Calculations on the intermediate in the aqueous cleavage of the Ge-H bond of GeH2(GeH3)-H (a cluster model of germanium) by OH⁻ with N(CH3)4⁺ (3 further explicit waters, etchant at 1 mol/L, its parts already together, direct path with no adduct; at this point: with the bond broken and a new group on the center) with B3LYP-D4/C-PCM yield a Ge–H distance to the leaving group of 3.537 Å, a new-bond length d(Ge–O) of 1.822 Å and an angle θ between the newly formed bond and the bond to the leaving group (LG) of 38 °.